First-principles data

Calculations on a substitutional S impurity at the N site (site 5 of 5) in V2W4CN5 (P3m1) (dopant: S, 20%) with DFT-HSE06 yield a density of states within about 0.4 eV of the Fermi energy of 0.237 states/eV per atom.
Calculations on the (100) face of Ta2Co (I4/mcm) (film 9.1 angstroms in thickness) with EAM (force field) yield a specific surface energy of 2.42 J/m2.
Calculations on In2Al2SeS3 (Cm) with DFT-PBEsol yield a formation energy of -0.73 eV/atom.
Calculations on a neutral In vacancy (site 3 of 3) in In3GaAl3P7 (Cm) (42-atom supercell) with DFT-r2SCAN yield an avg. 1NN radial relaxation around the defect (+ outward, − inward) of -0.323 Å and a largest displacement of a host atom of 0.328 Å.